{"compound": "stannite CuZn2GaSe4", "system": "face: (1 1 0), atoms: as cut", "method": "a search for surface states (r2SCAN+rVV10)", "theoretical energy range of the band gap covered by surface states [eV]": 0.60, "theoretical band gap narrowing due to occupied surface states [eV]": 0.21, "theoretical band gap narrowing due to unoccupied surface states [eV]": 0.39}
{"compound": "SrYSi4N7", "space_group": "P63mc", "system": "face: (1 1 0), atoms: as cut", "method": "a search for surface states (r2SCAN)", "theoretical energy range of the band gap covered by surface states [eV]": 3.09, "theoretical band gap narrowing due to occupied surface states [eV]": 1.04, "theoretical band gap narrowing due to unoccupied surface states [eV]": 2.05}
{"compound": "TiSnO4", "space_group": "Cmmm, orthorhombic", "system": "face: (1 0 0)", "method": "a search for surface states (r2SCAN)", "theoretical energy range of the band gap covered by surface states [eV]": 0.43, "theoretical band gap narrowing due to occupied surface states [eV]": 0.43, "theoretical band gap narrowing due to unoccupied surface states [eV]": 0.00}
{"compound": "Ag2MgSiTe4", "space_group": "I-4", "system": "face: (1 0 2)", "method": "a search for surface states (r2SCAN+rVV10)", "theoretical energy range of the band gap covered by surface states [eV]": 0.48, "theoretical band gap narrowing due to occupied surface states [eV]": 0.25, "theoretical band gap narrowing due to unoccupied surface states [eV]": 0.23}
{"compound": "PtGeTe", "space_group": "P213, cubic", "method": "a search for surface states (r2SCAN)", "remark": "a narrow gap among heavy atoms, without spin-orbit coupling", "theoretical energy range of the band gap covered by surface states [eV]": 0.37}
{"compound": "AgGaTeSe", "space_group": "Cc", "method": "a search for surface states (r2SCAN)", "remark": "may differ on a face or cut of like energy", "theoretical energy range of the band gap covered by surface states [eV]": 0.00, "theoretical band gap narrowing due to occupied surface states [eV]": 0.00, "theoretical band gap narrowing due to unoccupied surface states [eV]": 0.00}
{"compound": "Ca3SnSe4", "space_group": "Pm-3m, cubic", "method": "a search for surface states (r2SCAN+rVV10)", "theoretical energy range of the band gap covered by surface states [eV]": 0.00, "theoretical band gap narrowing due to occupied surface states [eV]": 0.00, "theoretical band gap narrowing due to unoccupied surface states [eV]": 0.00}
{"compound": "Cd2Sb2O7", "space_group": "Fd-3m, cubic", "method": "a search for surface states (r2SCAN)", "remark": "a learned potential puts a cut that couldn't be used 0.14 J/m² lower", "theoretical energy range of the band gap covered by surface states [eV]": 1.32}
{"compound": "Ag2MgGeTe4", "space_group": "I-4, tetragonal", "method": "a search for surface states (r2SCAN)", "remark": "may differ on a face or cut of like energy; a learned potential puts a cut that couldn't be used 0.06 J/m² lower", "theoretical energy range of the band gap covered by surface states [eV]": 0.14, "theoretical band gap narrowing due to occupied surface states [eV]": 0.14, "theoretical band gap narrowing due to unoccupied surface states [eV]": 0.00}
{"compound": "Cu2ZnSnTe3Se", "space_group": "P1, triclinic", "method": "a search for surface states (r2SCAN)", "remark": "may differ on a face or cut of like energy; a narrow gap among heavy atoms, without spin-orbit coupling", "theoretical energy range of the band gap covered by surface states [eV]": 0.24}
{"compound": "LaCuOTe", "space_group": "P4/nmm, tetragonal", "system": "face: (0 0 1)", "method": "a search for surface states (r2SCAN+rVV10)", "theoretical energy range of the band gap covered by surface states [eV]": 0.50, "theoretical band gap narrowing due to occupied surface states [eV]": 0.00, "theoretical band gap narrowing due to unoccupied surface states [eV]": 0.50}
{"compound": "Mg4Mo2O9", "space_group": "P-3c1, trigonal", "method": "a search for surface states (r2SCAN)", "remark": "the crystal distorts in a learned potential", "theoretical energy range of the band gap covered by surface states [eV]": 0.11, "theoretical band gap narrowing due to occupied surface states [eV]": 0.00, "theoretical band gap narrowing due to unoccupied surface states [eV]": 0.11}
{"compound": "Cu2ZnSiTe2S2", "space_group": "C2", "system": "face: (1 0 1)", "method": "a search for surface states (r2SCAN)", "theoretical energy range of the band gap covered by surface states [eV]": 0.23, "theoretical band gap narrowing due to occupied surface states [eV]": 0.00, "theoretical band gap narrowing due to unoccupied surface states [eV]": 0.23}
{"compound": "HfTe4", "space_group": "P21/m, monoclinic", "method": "a search for surface states (r2SCAN)", "remark": "a narrow gap among heavy atoms, without spin-orbit coupling", "theoretical energy range of the band gap covered by surface states [eV]": 0.12, "theoretical band gap narrowing due to occupied surface states [eV]": 0.12, "theoretical band gap narrowing due to unoccupied surface states [eV]": 0.00}
{"compound": "Bi2Mg4O9", "space_group": "P-3c1, trigonal", "system": "face: (0 0 1), atoms: as cut", "method": "a search for surface states (r2SCAN)", "theoretical energy range of the band gap covered by surface states [eV]": 0.37, "theoretical band gap narrowing due to occupied surface states [eV]": 0.12, "theoretical band gap narrowing due to unoccupied surface states [eV]": 0.25}
{"compound": "half-Heusler TiNiSn", "space_group": "F-43m", "system": "face: (1 1 0)", "method": "a search for surface states (r2SCAN)", "theoretical energy range of the band gap covered by surface states [eV]": 0.37, "theoretical band gap narrowing due to occupied surface states [eV]": 0.21, "theoretical band gap narrowing due to unoccupied surface states [eV]": 0.16}